Computed values

At the DFT-PBEsol level, ZnCo3Ge2 in P6/mmm shows a ΔE_f of -0.18 eV atom⁻¹.

According to DFT-HSE06, Pt2SeS in Fmmm (-1.5% [100] uniaxial strain) has a longest S bond length in the first coordination shell of 2.358 Å and a mean lateral strain ε_lat of 0.316 %.

At the DFT-r2SCAN level, K2CaZnF6 in Fm-3m shows a computed smallest direct gap of 6.414 eV.

At the SOGGA level, ScZrRuPt in F-43m (+2% (001) biaxial strain) (remark: without LO-TO splitting) shows a highest optical phonon frequency at Γ of 274 cm^-1.

According to DFT-HSE06, YPdAl5 in P4/mmm (using the YNiAl5 cell parameters) has a computed band-gap energy of 0.00 eV.

According to HISS, NbAsS in Immm (remark: doubtful: it relaxed to a cell whose proportions differ from the given one's by over 8%) has a lowest ω_opt(Γ) (< 0 if imaginary) of 129.9 cm^-1.

According to DFT-HSE06, TaV2C in Cmcm has a ΔE_f of -0.54 eV atom⁻¹.

At the PET-OMAD-S (machine-learned potential) level, ZrTa2Nb2 in C2/m shows an average volume per atom of 18.3 A^3/atom.

At the DFT-HSE06 level, Sr3Sc2O5S in P4/mmm shows a computed smallest direct gap of 4.673 eV.

According to DFT-r2SCAN, Ba2Co2RhAuB4 in C222 has a ΔE_f of -0.16 eV atom⁻¹.

According to vdW-DF3-opt2, InGa4P5 in R3m has a computed band-gap energy of 0.93 eV.

At the DFT-HSE06 level, Sc3As2S in Immm (at a pressure of 15 GPa) (remark: without LO-TO splitting) shows a highest optical phonon frequency at Γ of 360 cm^-1.

According to PET-MAD-S 1.6 (machine-learned potential), Sc3S4 in I4/mmm ((100) plane strained biaxially by +1.6%, remaining dimensions unchanged) has a strain energy E_s of 6.457 meV/atom and a direction-averaged in-plane stress σ_ip (positive for tension) of 3.134 GPa.

At the PET-OMAD-S (machine-learned potential) level, W2B in I4/mcm (+3% [100] uniaxial strain) shows a strain energy E_s of 12.96 meV/atom and a tension-positive uniaxial stress of 11.21 GPa.

According to DFT-PBEsol, Y3ScIr4 in P4/mmm has an average volume per atom of 18.5 A^3/atom.

According to DFT-r2SCAN, Nb4Ti3Mo2 in P-3m1 has an electronic DOS in a window of about ±0.2 eV centered on the Fermi energy of 1.331 states/eV per atom.